Calculated properties

## wurtzite GaN (P6$_{3}$mc), pair made of Ga-site Sc and Ga-site Mn (ScGa–MnGa), charge -1, spin 5/2, about Cs symmetry, nucleus: Ga with 4 N at 1.90 to 1.96 Å, 3.19 Å from the atom with the most spin, mean of 2 alike
PBEsol on HSE06 geometries results
remark: the isotropic part lacks core polarization
isotropic ⁶⁹Ga hyperfine coupling a: 12.7 MHz
axial ⁶⁹Ga hyperfine coupling b (A∥ = a + 2b): 0.59 MHz

## monoclinic ZrO$_{2}$, pair made of Zr-site Y and Zr-site Si (YZr–SiZr), charge 0, spin 1/2, about C1 symmetry, nucleus: Zr with 7 O at 2.05 to 2.27 Å, 2.27 Å from the atom with the most spin
HSE06 results
remark: a lower, rearranged state exists; the isotropic part lacks core polarization
axial ⁹¹Zr hyperfine coupling b (A∥ = a + 2b): 0.43 MHz

## a-InZnO (In:Zn = 1:2), O atom (bonded to 2 In and 2 Zn; 3.48 Å from the defect) at an O vacancy holding one H (charge +1; as H on metal; the missing O was bonded to 2 In and 2 Zn; nearest metals Zn at 2.0 Å, In at 2.1 Å, Zn at 2.1 Å, In at 2.5 Å and Zn at 2.9 Å)
LAK on r²SCAN geometries results
remark: such values missed their lab check; a learned potential made the glass; the sign means little, as η is near 1
quadrupole coupling C_Q of ¹⁷O: -1.87 MHz

## surface reaction Rh(CH$_{2}$CHCH$_{2}$)$_{3}$(ads) + H(ads) → Rh(CH$_{2}$CHCH$_{2}$)$_{2}$(ads) + CH$_{3}$CHCH$_{2}$(ads) on Rh(211) bearing 11.2 preadsorbed H per nm², 1.78 nm² cell
harmonic transition-state theory on r²SCAN+rVV10//rev-vdW-DF2 results
remark: the same calculation in rev-vdW-DF2 missed its lab check on clean surfaces' barriers; a lower path, on which other bonds change too, may exist; the barrier may be too low, as DFT didn't follow the whole path; the slab's lower magnetic state isn't used; may be too fast, as any rise to the separated fragments isn't counted
log10 of the forward rate constant in s⁻¹ (200 °C, per site at unit coverages): 7.6
log10 of the forward rate constant in s⁻¹ (300 °C, per site at unit coverages): 8.8
log10 of the forward rate constant in s⁻¹ (400 °C, per site at unit coverages): 9.6

## Na single atom on free-standing 1L 1H-MoS$_{2}$ with an opposite-face S divacancy at minimum separation, at 4% biaxial tensile strain
RPBE on r²SCAN+rVV10 geometries results
remark: not checked against measurements; the highest hop lies on one face, not in the crossing
barrier to pass through the sheet from where it lands: 3.35 eV

## α-cristobalite SiO2(101) with 4.9 single silanols per nm², band of the umbrella of CH3 bonded to Al (one mode per cell) at the reacting site after the step O-SiMe3* + AlMe2(OiPr) → O-AlMe(OiPr)* + SiMe4 (earlier: SiMe3(NMe2) binds at O-H and loses NMe2 as HNMe2), 1.6 nm² cell
PBEsol results
remark: not checked against measurements; the product may have lower forms
infrared intensity (per cell, field normal to the surface): 19 km/mol

## MoO$_{2}$I$_{2}$ adsorbed on the Mo(321) surface precovered with 7.2 × 10^14 CO/cm², 1.11 nm² cell
optB88-vdW//rev-vdW-DF2 results
remark: the same calculation in rev-vdW-DF2 missed its lab check on clean surfaces; the layer rearranges into a higher form than its reference, and a lower one may exist; it may split as it lands
adsorption energy (negative if bound): -4.64 eV
change in adsorption energy from the clean surface (positive if weaker): 2.26 eV

## Ru(0001), with a full layer of H in fcc hollows, N atom (in C16H41HfN4, which has no bond to the surface; bonded to 2 C and Hf; one of 3 alike) of reacted Hf(NEt2)4 (turned into C16H41HfN4 (with H from the slab, with no bond to the surface)), coverage 0.63 per nm²
RPBE ΔSCF on r²SCAN+rVV10 geometries results
remark: its lab check passed, but had no case like this; other products may be lower; the hole is probably overscreened in this small cell
core-level N 1s binding energy (from the Fermi level, calibrated to one measured line): 398.63 eV

## a-InGaO (In:Ga = 1:5), H atom (of a hydroxyl; nearest O at 0.981 and 1.86 Å; its O has Ga at 2.00 Å (which has 5 O), In at 2.23 Å (6 O), Ga at 2.26 Å (6 O)) at interstitial H (charge +1; as a hydroxyl; nearest metals Ga at 2.4 Å, Ga at 2.6 Å, Ga at 2.7 Å, In at 2.8 Å and In at 2.9 Å)
HSE06 on r²SCAN geometries results
remark: such values missed their lab check, which had only other elements; a learned potential made the glass
quadrupole coupling C_Q of ²H: 0.243 MHz
field-gradient asymmetry η: 0.04

## W(CO)6 adsorbed on bare rutile SnO2(110), coverage 0.78 per nm², intact
r²SCAN+rVV10 results
deformation energy of the surface: 0.08 eV
deformation energy of the adsorbate: 0.17 eV
interaction energy of the deformed adsorbate and surface: -1.41 eV
nonlocal dispersion term of the adsorption energy: -0.51 eV

## 4H-SiC, pair made of a Si vacancy and C on the Si site (VSi–CSi), on the hexagonal site of Si and the quasi-cubic site of Si, net spin 2 μB at charge -2 and 1 μB at charge -3
HISS results
remark: the spin is unsure; this method missed its lab check
transition level above valence band (-2/-3): 3.13 eV
transition level below conduction band (-2/-3): 0.55 eV

## amorphous HfO$_{2}$ bearing 6.7 fluorine atoms per square nanometer, surface Hf atom (bonded to 5 O and F, and to C of the adsorbate; 3.3 Å below the adsorbate-free surface's top heavy atom) beside intact adsorbed AlEt3, coverage 0.84 per nm²
r²SCAN ΔSCF on r²SCAN+rVV10 geometries results
remark: its lab check passed, but had no case like this; one small patch, and a learned potential made the glass; the surface is metastable, as it has a lower form; its calibration, in a metal, may not carry over; less sure for a transition metal in a compound
core-level Hf 4f7/2 binding energy (from the vacuum level of the adsorbate-free surface, calibrated to one measured line): 22.61 eV

## ZrN (Fm-3m), under a constant hydrostatic tension of 2 GPa, in shear on (110) along [1-10], other stresses relaxed, stress and strain counted from the hydrostatic state
r2SCAN results
remark: past the first instability in r2SCAN
strain normal to the plane (at 14% shear strain): 3.2 %
strain normal to the plane (at 17.5% shear strain): 5.1 %
strain normal to the plane (at 21% shear strain): 7.1 %
strain normal to the plane (at 24.5% shear strain): 9.1 %

## CoSi$_{2}$ (Fm-3m), interstitial O (O$_\text{i}$), another low site, O next to 2 Si, host Co displaced off the lattice sites, 1.08 Å from the nearest ideal Co site
r2SCAN results
shortest O-Si distance: 1.69 Å

## LaCl$_{3}$(10-10), ligand transfer Cl* + Hhfac → hfac* + HCl, which hands hfac to a top La atom (originally bonded to 8 Cl), 1.96 nm² cell
ωB97M-V//r²SCAN+rVV10 results
remark: not checked against measurements
adsorption energy before reaction (negative if bound): -1.08 eV
reaction energy (from the separated reactants to the separated products): -0.21 eV
reaction energy (from the separated reactants to the adsorbed products, before desorption): -0.46 eV
desorption energy of the gaseous product: 0.25 eV

## W (Im-3m), solute Si on the (110) surface, unreconstructed, with the step along [1-11], on the vicinal (5 4 -1) surface with terraces 11.6 Å wide, one Si per 8.2 Å of step, with Si in place of a top-layer W atom at the step's foot
PBEsol results
remark: converged only to about 0.04 eV
change in the work function from the clean surface's: 0.01 eV

## N2H4 adsorbed on bare Al(111), coverage 0.91 per nm², intact
vdW-DF2 results
shortest bond from adsorbate N to surface Al: 2.16 Å

## Si-O bond breaking in Si(CH$_{2}$Cl)(CH$_{3}$)$_{2}$-OSiH$_{3}$ by acid hydrolysis with aqueous H$_{3}$O⁺, as a cluster model of a silylated oxide or low-k film, 3 further explicit waters, etchant at 1 mol/L, direct path with no adduct
ωB97M-V/SMD//B3LYP-D4 results
remark: this method missed its lab check; probably too high, as the hydronium must stay beside the bond
gas-phase electronic part of the Gibbs energy barrier at 25 °C: 41.9 kJ/mol
continuum solvation part of the Gibbs energy barrier at 25 °C: 8.9 kJ/mol
zero-point part of the Gibbs energy barrier at 25 °C: -1.5 kJ/mol
thermal enthalpy part of the Gibbs energy barrier at 25 °C: 4.3 kJ/mol
entropic (-TΔS) part of the Gibbs energy barrier at 25 °C: 43.3 kJ/mol

## CH$_{3}$(ads) on Ir(111) with an initial acetylacetonate coverage of 1.9 per nm², 1.61 nm² cell, acac: acetylacetonate
RPBE//rev-vdW-DF2 results
remark: the same calculation in rev-vdW-DF2 missed its lab check on clean surfaces
adsorption energy (negative if bound): -1.72 eV

## C interstitial near the SiO$_{2}$/4H-SiC(1-100) interface, 1.0 Å into the amorphous SiO2 from interface 1, bonded to 1 C + 1 O at charge +2, bonded to 1 O at charge -2
HSE06 results
remark: one site in one model; includes a wider rearrangement of the stack; its rebonding leaves an atom further out short of a bond; this method missed its lab check
vertical level above valence band of 4H-SiC (charge +1 to 0): 2.15 eV
relaxation energy after the vertical transition (charge +1 to 0): 0.65 eV
mass-weighted displacement ΔQ between the charge states (+1/0): 1.6 amu^½ Å

## a-InZnO (In:Zn = 5:1), O atom (bonded to 4 In; 3.92 Å from the defect) at an O vacancy with one H 2.8 Å away (charge -1; as H on metal; the missing O was bonded to 2 In and 1 Zn; the metals nearest to the vacant site are In at 1.8 Å, Zn at 1.9 Å, In at 2.5 Å, Zn at 2.7 Å and In at 3.6 Å)
r2SCAN results
remark: not checked against measurements; a learned potential made the glass; it may ionize in a larger cell; metals trap two of the electrons, and in HSE06 such forms are almost never as stable as charge +1; without the cell's charged background, about 0.2 eV higher per unit of positive charge; with the core hole its sign may differ
initial-state O 1s binding-energy shift (relative to its element's mean in the defect-free film): -0.29 eV
initial-state O 1s binding-energy shift (relative to the same atom without the defect): -0.22 eV

## a-InGaZnO$_{4}$, O atom (neighbours Zn at 1.88 Å (which has 4 O), Ga at 1.89 Å (5 O), Ga at 1.96 Å (5 O); 2.8 Å from the defect) at interstitial H (charge -1; as H on metal; nearest metals Zn at 1.6 Å, In at 1.9 Å, Zn at 2.5 Å, Ga at 3.5 Å and Ga at 3.5 Å)
r²SCAN ΔSCF results
remark: not checked against measurements; a learned potential made the glass; usually not the lowest form at this charge; without the cell's charged background, about 0.2 eV higher per unit of positive charge
core-level O 1s binding-energy shift (relative to its element's mean in the defect-free film): -0.37 eV

## a-InGaO (In:Ga = 1:2), Ga atom (neighbours O at 1.83, 1.89, 1.94 and 1.99 Å; nearest metal Ga at 2.91 Å; 1.65 Å from the defect) at an O vacancy (charge +1; the missing O was bonded to 3 Ga; nearest metals Ga at 1.6 Å, Ga at 1.8 Å, Ga at 2.1 Å, In at 3.1 Å and Ga at 3.6 Å)
r2SCAN results
remark: a learned potential made the glass; it may ionize in a larger cell; this form is never the stable one in HSE06
net s spin on the atom (in its PAW sphere): 0.039 electrons
net p spin on the atom (in its PAW sphere): 0.044 electrons
net d spin on the atom (in its PAW sphere): 0.016 electrons

## a-In$_{2}$O$_{3}$, O atom (neighbours In at 2.10 Å (which has 4 O), In at 2.14 Å (6 O), In at 2.17 Å (5 O), In at 2.52 Å (6 O); 2.51 Å from the defect) at an O vacancy with one H 3.3 Å away (charge 0; as H on metal; the missing O was bonded to 3 In; the metals nearest to the vacant site are In at 1.6 Å, In at 2.1 Å, In at 2.4 Å, In at 3.1 Å and In at 3.8 Å)
r2SCAN results
remark: not checked against measurements; a learned potential made the glass; this form is never the stable one in HSE06
isotropic ¹⁷O hyperfine coupling: -63.4 MHz
principal ¹⁷O hyperfine value (smallest in size): -52.6 MHz
principal ¹⁷O hyperfine value (middle in size): -52.8 MHz
principal ¹⁷O hyperfine value (largest in size): -84.8 MHz